First-principles data

ordered MgSe<sub>0.125</sub>Te<sub>0.875</sub> (Pmm2, orthorhombic) was studied in BLYP, where its volume equals 34.7 Å³/atom.